{"compound": "amorphous SiO2 with 4.1 OH per nm²", "system": "etch step (*O)3SiF + H2O(g) → (*O)2SiF(OH) + *OH (H2O breaking the Si-O back bond), at a site where one Si atom starts bonded to F at 1.58, O at 1.60, O at 1.61, O at 1.64 Å, 1.45 nm² cell", "method": "r2SCAN+rVV10", "remark": "one patch of a glass that a learned potential made; one site of one small amorphous model; the reference surface relaxed to a lower form; the surface is metastable, as it has a lower form", "Si-O separation at the saddle point (bond formed in the reaction) [Å]": 1.74, "O-H separation at the saddle point (bond formed in the reaction) [Å]": 1.85, "oxygen-hydrogen distance in the transition-state geometry, for the bond that breaks [Å]": 0.98, "silicon-oxygen distance in the transition-state geometry, for the bond that breaks [Å]": 2.22, "lower-bound estimate of the imaginary harmonic frequency at the transition state [cm⁻¹]": 187}